Calculations on the (010) surface of Ca5S4Se in C2/m (6.0 Å film) with HSE yield a surface energy σ of 1.0 J/m². Calculations on F substituting for N (next to 4 Hf and 2 Zr) in HfZr3TiN5 in I4mm (1 in 25) with GGA-PBEsol yield a density of states within about 0.4 eV of the Fermi energy of 0.373 states/eV per atom.